Task: estimate the r²SCAN with HSE06 band edges result for N on S's site in NaLuS2 [R-3m].
Answer: emission width at 300 K (electron capture at charge 0) 0.46 eV

Q: What does DFT-r2SCAN give for CuGa₄PdSr₂(010) [Amm2, No. 38] (terminated by CuGa4PdSr2 over CuGa4PdSr2)?
A: The tensile surface stress averaged over directions is 0.5 N/m.